Computed values

non-crystalline In–Ga–Zn oxide with [In]:[Ga]:[Zn] = 1:4:1, O atom (bonded to 2 Ga and 1 Zn; 2.53 Å from the defect) at an O vacancy holding two H (charge +2; as one H on metal and a hydroxyl; the missing O was bonded to 2 Ga and 1 Zn; nearest metals Ga at 1.8 Å, Ga at 1.9 Å, Zn at 2.6 Å, Ga at 2.9 Å and Ga at 3.7 Å) by DFT-r2SCAN (remark: such values missed their lab check; a learned potential made the glass) → oxygen-17 quadrupolar coupling C_Q 5.39 MHz, quadrupole asymmetry parameter η 0.40
amorphous GaZnO_x (Ga/Zn = 5/1), O atom (bonded to 3 Ga; 1.94 Å from the defect) at an O vacancy with one H 2.9 Å away (charge -1; as H on metal; the missing O was bonded to 3 Ga; the metals nearest to the vacant site are Ga at 1.6 Å, Ga at 1.6 Å, Ga at 2.1 Å, Ga at 3.4 Å and Ga at 3.4 Å) by LAK on r²SCAN geometries (remark: such values missed their lab check; a learned potential made the glass; metals trap two of the electrons) → oxygen-17 quadrupolar coupling C_Q 3.64 MHz
amorphous InGaO_x (In/Ga = 2/1), O atom (bonded to 2 In and 2 Ga; 3.95 Å from the defect) at an O vacancy (charge 0; the missing O was bonded to 1 In and 2 Ga; nearest metals Ga at 1.5 Å, In at 2.1 Å, Ga at 2.1 Å, In at 3.0 Å and In at 3.5 Å) by HSE06 on r²SCAN geometries (remark: such values missed their lab check; a learned potential made the glass) → oxygen-17 quadrupolar coupling C_Q -2.44 MHz
amorphous In-Ga oxide (In:Ga = 1:5), O atom (bonded to 3 Ga; 3.58 Å from the defect) at an O vacancy holding one H (charge +1; as H on metal; the missing O was bonded to 3 Ga; nearest metals Ga at 1.9 Å, Ga at 2.2 Å, Ga at 2.5 Å, Ga at 3.4 Å and Ga at 3.4 Å) by DFT-r2SCAN (remark: such values missed their lab check; a learned potential made the glass; includes a lasting rearrangement of the glass) → oxygen-17 quadrupolar coupling C_Q 4.40 MHz, quadrupole asymmetry parameter η 0.20
non-crystalline In–Ga–Zn oxide with [In]:[Ga]:[Zn] = 10:1:1, O atom (neighbours In at 2.07 Å (which has 5 O), In at 2.19 Å (5 O), In at 2.29 Å (5 O), In at 2.43 Å (6 O); 3.05 Å from the defect) at an O vacancy with one H 3.1 Å away (charge -1; as H on metal; the missing O was bonded to 4 In; the metals nearest to the vacant site are In at 1.7 Å, In at 1.9 Å, In at 2.2 Å, In at 3.1 Å and In at 3.7 Å) by HSE06 on r²SCAN geometries (remark: such values missed their lab check; a learned potential made the glass; it may ionize in a larger cell; metals trap two of the electrons, and in HSE06 such forms are almost never as stable as charge +1) → oxygen-17 quadrupolar coupling C_Q 2.92 MHz, quadrupole asymmetry parameter η 0.66
non-crystalline In–Ga–Zn oxide with [In]:[Ga]:[Zn] = 2:1:3, O atom (bonded to 1 In and 3 Zn at 1.99 to 2.16 Å), defect-free, quenched sample 6 by HSE06 on r²SCAN geometries (remark: such values missed their lab check; a learned potential made the glass) → oxygen-17 quadrupolar coupling C_Q 3.03 MHz
amorphous InGaO_x (In/Ga = 3/1), O atom (bonded to 3 In; 3.06 Å from the defect) at interstitial H (charge -1; as a hydroxyl; nearest metals Ga at 2.3 Å, In at 2.6 Å, In at 2.8 Å, Ga at 3.0 Å and In at 3.3 Å) by DFT-r2SCAN (remark: such values missed their lab check; a learned potential made the glass; the structure isn't a minimum in HSE06; it may ionize in a larger cell; metals trap two of the electrons, and in HSE06 such forms are almost never as stable as charge +1; includes a lasting rearrangement of the glass) → oxygen-17 quadrupolar coupling C_Q 3.52 MHz, quadrupole asymmetry parameter η 0.41
amorphous GaZnO_x (Ga/Zn = 1/1), O atom (bonded to 3 Ga; 3.60 Å from the defect) at interstitial H (charge -1; as H on metal; nearest metals Zn at 1.6 Å, Zn at 2.0 Å, Zn at 3.2 Å, Ga at 3.2 Å and Zn at 3.5 Å) by HSE06 on r²SCAN geometries (remark: such values missed their lab check; a learned potential made the glass; usually not the lowest form at this charge) → oxygen-17 quadrupolar coupling C_Q 6.42 MHz
non-crystalline In–Ga–Zn oxide with [In]:[Ga]:[Zn] = 2:3:1, O atom (bonded to 2 In and 1 Ga; 3.65 Å from the defect) at an O vacancy (charge 0; the missing O was bonded to 1 In and 2 Ga; nearest metals In at 1.6 Å, Ga at 1.8 Å, Ga at 2.1 Å, In at 2.9 Å and In at 3.6 Å) by HSE06 on r²SCAN geometries (remark: such values missed their lab check; a learned potential made the glass) → oxygen-17 quadrupolar coupling C_Q 4.13 MHz
melt-quenched amorphous InGaZnO$_4$ (quench rate 270 K/ps), O atom (bonded to 2 In, 1 Ga and 1 Zn; to 2 In and 1 Ga without the defect; 3.02 Å from the defect) at an O vacancy with one H 3.6 Å away (charge -1; as H on metal; the missing O was bonded to 2 In and 1 Ga; the metals nearest to the vacant site are Zn at 1.5 Å, In at 1.9 Å, Zn at 2.1 Å, Zn at 2.6 Å and Ga at 3.0 Å) by DFT-r2SCAN (remark: such values missed their lab check; a learned potential made the glass; metals trap two of the electrons, and in HSE06 such forms are almost never as stable as charge +1; includes a lasting rearrangement of the glass) → oxygen-17 quadrupolar coupling C_Q -1.72 MHz, quadrupole asymmetry parameter η 0.72
amorphous InZnO_x (In/Zn = 2/1), O atom (bonded to 4 In; 3.82 Å from the defect) at interstitial H (charge +1; as a hydroxyl; nearest metals Zn at 2.4 Å, In at 2.6 Å, In at 2.7 Å, In at 2.7 Å and Zn at 3.0 Å) by DFT-r2SCAN (remark: such values missed their lab check; a learned potential made the glass; includes a lasting rearrangement of the glass; the sign means little, as η is near 1) → oxygen-17 quadrupolar coupling C_Q -1.46 MHz, quadrupole asymmetry parameter η 0.99
amorphous GaZnO_x (Ga/Zn = 1/2), O atom (bonded to 1 Ga and 2 Zn; 3.49 Å from the defect) at an O vacancy holding two H (charge 0; as two H on metals; the missing O was bonded to 1 Ga and 3 Zn; nearest metals Ga at 1.8 Å, Zn at 2.1 Å, Zn at 2.2 Å, Zn at 3.1 Å and Zn at 3.2 Å) by HSE06 on r²SCAN geometries (remark: such values missed their lab check; a learned potential made the glass; includes a lasting rearrangement of the glass) → oxygen-17 quadrupolar coupling C_Q 4.18 MHz
non-crystalline In–Ga–Zn oxide with [In]:[Ga]:[Zn] = 1:3:2, O atom (bonded to 3 Ga; 2.80 Å from the defect) at an O vacancy (charge +2; the missing O was bonded to 2 Ga and 1 Zn; nearest metals Ga at 2.0 Å, Zn at 2.2 Å, Ga at 2.2 Å, Ga at 2.9 Å and Ga at 2.9 Å) by LAK on r²SCAN geometries (remark: such values missed their lab check; a learned potential made the glass) → oxygen-17 quadrupolar coupling C_Q 5.26 MHz
non-crystalline In–Ga–Zn oxide with [In]:[Ga]:[Zn] = 3:1:1, O atom (bonded to 3 In; 1.60 Å from the defect) at interstitial H (charge -1; as a hydroxyl; nearest metals Zn at 2.3 Å, In at 2.4 Å, In at 2.5 Å, In at 3.0 Å and In at 3.2 Å) by HSE06 on r²SCAN geometries (remark: such values missed their lab check; a learned potential made the glass; it may ionize in a larger cell; metals trap two of the electrons, and in HSE06 such forms are almost never as stable as charge +1) → oxygen-17 quadrupolar coupling C_Q 4.63 MHz
amorphous InGaO_x (In/Ga = 1/2), O atom (bonded to 2 In and 1 Ga; 2.97 Å from the defect) at interstitial H (charge -1; as H on metal; nearest metals Ga at 1.7 Å, In at 2.1 Å, Ga at 2.5 Å, Ga at 3.1 Å and Ga at 3.4 Å) by HSE06 on r²SCAN geometries (remark: such values missed their lab check; a learned potential made the glass; usually not the lowest form at this charge) → oxygen-17 quadrupolar coupling C_Q 5.89 MHz
amorphous In-Zn oxide (In:Zn = 5:1), O atom (bonded to 2 In and 2 Zn; 2.94 Å from the defect) at an O vacancy (charge 0; the missing O was bonded to 3 In; nearest metals In at 1.5 Å, In at 1.9 Å, In at 2.7 Å, In at 2.8 Å and Zn at 2.9 Å) by LAK on r²SCAN geometries (remark: such values missed their lab check; a learned potential made the glass) → oxygen-17 quadrupolar coupling C_Q -1.73 MHz
non-crystalline In–Ga–Zn oxide with [In]:[Ga]:[Zn] = 5:1:6, O atom (bonded to 2 In and 3 Zn; 2.76 Å from the defect) at an O vacancy holding one H (charge -1; as H on metal; the missing O was bonded to 1 In and 2 Zn; nearest metals Zn at 1.9 Å, Zn at 2.0 Å, In at 2.4 Å, In at 2.7 Å and Zn at 2.8 Å) by HSE06 on r²SCAN geometries (remark: such values missed their lab check; a learned potential made the glass; metals trap two of the electrons, and in HSE06 such forms are almost never as stable as charge +1) → oxygen-17 quadrupolar coupling C_Q 2.95 MHz
amorphous In-Zn oxide (In:Zn = 1:1), O atom (bonded to 4 In at 2.14 to 2.39 Å), defect-free, quenched sample 7 by HSE06 on r²SCAN geometries (remark: such values missed their lab check; a learned potential made the glass) → oxygen-17 quadrupolar coupling C_Q 2.40 MHz
amorphous GaZnO_x (Ga/Zn = 1/5), O atom (bonded to 4 Zn; 3.41 Å from the defect) at an O vacancy (charge 0; the missing O was bonded to 4 Zn; nearest metals Zn at 1.5 Å, Zn at 1.7 Å, Zn at 2.4 Å, Zn at 2.9 Å and Zn at 3.0 Å) by HSE06 on r²SCAN geometries (remark: such values missed their lab check; a learned potential made the glass; includes a lasting rearrangement of the glass) → oxygen-17 quadrupolar coupling C_Q 2.29 MHz
non-crystalline In–Ga–Zn oxide with [In]:[Ga]:[Zn] = 1:2:1, O atom (bonded to 2 In and 1 Ga; 3.47 Å from the defect) at interstitial H (charge +1; as a hydroxyl; nearest metals Ga at 2.5 Å, Ga at 2.5 Å, Zn at 2.9 Å, In at 3.0 Å and In at 3.9 Å) by LAK on r²SCAN geometries (remark: such values missed their lab check; a learned potential made the glass) → oxygen-17 quadrupolar coupling C_Q 5.30 MHz
non-crystalline In–Ga–Zn oxide with [In]:[Ga]:[Zn] = 2:1:2, O atom (bonded to 1 In, 2 Ga and 1 Zn; 2.82 Å from the defect) at an O vacancy (charge +2; the missing O was bonded to 2 In and 1 Zn; nearest metals In at 2.3 Å, Zn at 2.6 Å, Zn at 2.8 Å, In at 2.9 Å and Zn at 3.2 Å) by DFT-r2SCAN (remark: such values missed their lab check; a learned potential made the glass) → oxygen-17 quadrupolar coupling C_Q 2.02 MHz, quadrupole asymmetry parameter η 0.79
amorphous In-Zn oxide (In:Zn = 1:3), O atom (bonded to 1 In and 3 Zn; 3.68 Å from the defect) at an O vacancy (charge +2; the missing O was bonded to 1 In and 3 Zn; nearest metals Zn at 2.1 Å, Zn at 2.1 Å, In at 2.5 Å, Zn at 2.8 Å and In at 3.3 Å) by DFT-r2SCAN (remark: such values missed their lab check; a learned potential made the glass) → oxygen-17 quadrupolar coupling C_Q -2.55 MHz, quadrupole asymmetry parameter η 0.61
amorphous In-Ga-Zn oxide (In:Ga:Zn = 2:1:1), O atom (bonded to 1 In, 2 Ga and 1 Zn at 1.96 to 2.16 Å), defect-free, quenched sample 8 by HSE06 on r²SCAN geometries (remark: such values missed their lab check; a learned potential made the glass; the sign means little, as η is near 1) → oxygen-17 quadrupolar coupling C_Q -1.59 MHz
amorphous Ga2O3, O atom (bonded to 3 Ga; 3.90 Å from the defect) at interstitial H (charge -1; as a hydroxyl; nearest metals Ga at 2.3 Å, Ga at 2.5 Å, Ga at 2.7 Å, Ga at 2.8 Å and Ga at 3.0 Å) by LAK on r²SCAN geometries (remark: such values missed their lab check; a learned potential made the glass; metals trap two of the electrons; includes a lasting rearrangement of the glass) → oxygen-17 quadrupolar coupling C_Q 5.23 MHz
amorphous GaZnO_x (Ga/Zn = 2/1), O atom (bonded to 2 Ga and 1 Zn; 2.66 Å from the defect) at an O vacancy (charge 0; the missing O was bonded to 2 Ga and 1 Zn; nearest metals Ga at 1.4 Å, Ga at 1.7 Å, Zn at 2.1 Å, Ga at 3.5 Å and Ga at 3.8 Å) by LAK on r²SCAN geometries (remark: such values missed their lab check; a learned potential made the glass) → oxygen-17 quadrupolar coupling C_Q 5.53 MHz
amorphous InGaO_x (In/Ga = 1/1), O atom (bonded to 3 In and 1 Ga; 2.79 Å from the defect) at interstitial H (charge -1; as a hydroxyl; nearest metals Ga at 2.4 Å, In at 2.5 Å, In at 2.6 Å, Ga at 3.1 Å and In at 3.2 Å) by HSE06 on r²SCAN geometries (remark: such values missed their lab check; a learned potential made the glass; metals trap two of the electrons, and in HSE06 such forms are almost never as stable as charge +1; includes a lasting rearrangement of the glass) → oxygen-17 quadrupolar coupling C_Q 2.69 MHz
non-crystalline In–Ga–Zn oxide with [In]:[Ga]:[Zn] = 3:2:1, O atom (bonded to 1 Ga and 2 Zn; 3.00 Å from the defect) at an O vacancy holding one H (charge +1; as H on metal; the missing O was bonded to 1 Ga and 3 Zn; nearest metals Ga at 1.8 Å, Zn at 2.1 Å, Zn at 2.4 Å, Zn at 2.5 Å and In at 3.2 Å) by HSE06 on r²SCAN geometries (remark: such values missed their lab check; a learned potential made the glass) → oxygen-17 quadrupolar coupling C_Q 4.46 MHz
amorphous InZnO_x (In/Zn = 1/5), O atom (bonded to 1 In and 3 Zn at 1.95 to 2.22 Å), defect-free, quenched sample 3 by DFT-r2SCAN (remark: such values missed their lab check; a learned potential made the glass) → oxygen-17 quadrupolar coupling C_Q -2.15 MHz, quadrupole asymmetry parameter η 0.26
non-crystalline In–Ga–Zn oxide with [In]:[Ga]:[Zn] = 5:1:3, O atom (bonded to 1 In, 1 Ga and 2 Zn; 2.81 Å from the defect) at an O vacancy with one H 2.5 Å away (charge -1; as H on metal; the missing O was bonded to 2 In, 1 Ga and 1 Zn; the metals nearest to the vacant site are In at 1.8 Å, In at 1.9 Å, In at 2.7 Å, In at 3.3 Å and Ga at 3.6 Å) by LAK on r²SCAN geometries (remark: such values missed their lab check; a learned potential made the glass; it may ionize in a larger cell; metals trap two of the electrons, and in HSE06 such forms are almost never as stable as charge +1; the sign means little, as η is near 1) → oxygen-17 quadrupolar coupling C_Q -2.12 MHz
non-crystalline In–Ga–Zn oxide with [In]:[Ga]:[Zn] = 1:1:4, O atom (bonded to 1 In, 1 Ga and 2 Zn; to 1 Ga and 3 Zn without the defect; 2.77 Å from the defect) at interstitial H (charge -1; as H on metal; nearest metals Zn at 1.6 Å, Zn at 1.7 Å, Ga at 3.0 Å, Ga at 3.1 Å and Zn at 3.6 Å) by DFT-r2SCAN (remark: such values missed their lab check; a learned potential made the glass; usually not the lowest form at this charge) → oxygen-17 quadrupolar coupling C_Q -3.24 MHz, quadrupole asymmetry parameter η 0.73
amorphous In2O3, O atom (bonded to 4 In; 3.69 Å from the defect) at interstitial H (charge +1; as a hydroxyl; nearest metals In at 2.6 Å, In at 2.7 Å, In at 2.8 Å, In at 2.9 Å and In at 2.9 Å) by DFT-r2SCAN (remark: such values missed their lab check; a learned potential made the glass) → oxygen-17 quadrupolar coupling C_Q -2.11 MHz, quadrupole asymmetry parameter η 0.24
amorphous InZnO_x (In/Zn = 1/2), O atom (bonded to 1 In and 3 Zn; 2.76 Å from the defect) at interstitial H (charge -1; as H on metal; nearest metals Zn at 1.7 Å, Zn at 1.7 Å, Zn at 2.6 Å, Zn at 2.7 Å and Zn at 2.9 Å) by LAK on r²SCAN geometries (remark: such values missed their lab check; a learned potential made the glass; usually not the lowest form at this charge; includes a lasting rearrangement of the glass) → oxygen-17 quadrupolar coupling C_Q -2.87 MHz